Calculated properties

Within r2SCAN+rVV10, Co2AlGe2 (P-3m1) is found to have a ΔEf of -0.19 eV per atom.